[r2SCAN+D4] Sb₂S₂Te (Cm): volume per atom = 27.0 Å3/atom
[DFT (PBE)] Hf₂Ti₂CN₃ (R-3m), (11-20) face, thickness t = 4.7 Å: average nearest-neighbor distance ⟨dNN⟩ = 2.129 Å, film thickness (nucleus to nucleus) = 3.098 Å, minimum atomic pair distance r_min = 2.057 Å
[DFT (r2SCAN)] Heusler MnCo₂Ge, Ni at the Co position (NiCo), 25% Ni substitution (remark: doubtful: the average over energy may be far from the value at the Fermi level itself, and can even change the other way): spin polarization near the Fermi level = 72.01 %
[PET-MAD-S 1.6 (machine-learned potential)] Ti8C5 (R-3m), B substituting for C (site 2 of 3), 1 in 10: ΔE_sub = 1.25 eV
[hybrid DFT (HSE06)] HfWO₄ (P2₁), (0 0 1) face, thickness t = 10.3 Å: EA = 2.57 eV
[DFT (PBE)] Co2Pd, (110) film, about 7 Å thick ({100} on the underlying cubic axes), with Ir for the outermost Pd: magnetic moment per atom = 1.39 Bohr magnetons per atom
[DFT (PBEsol)] TaP₄ (C2/c), neutral P vacancy (VP) (next to 3 P and 1 Ta), 30-atom simulation cell: mean radial displacement of the defect's first coordination shell (positive outward) = -0.048 Å, largest displacement of a host atom = 0.361 Å
[PBEsol+D3] In₃AsSb₂ (Imm2), (1 0 0) face, thickness t = 4.6 Å: EA = 3.62 eV
[DFT (PBE)] cubic SbNa₃ (Fm-3m), (1 1 0) face, thickness t = 8.0 Å: work function = 3.59 eV
[DFT (PBEsol)] Li₃CrO₄ (Pmn2₁), F at the O position (FO) (site 2 of 3), 6.25% F substitution: unit-cell parameter a = 6.289 Å, unit-cell parameter b = 5.438 Å, c = 4.871 Å, d_avg (doped site to nearest atom) = 1.906 Å, lattice volume change on a per-atom basis = 0.098 %
[DFT (PBE)] CrSi2-type TaGe₂, (0001) face, thickness t = 6.7 Å (remark: doubtful: it includes the strain energy of another functional's geometry): γ_surf = 1.73 J m⁻²
[r2SCAN+D3(BJ)] InGaSe₂ (P-3m1): orientationally averaged effective hole mass (harmonic average) = 0.221 m_e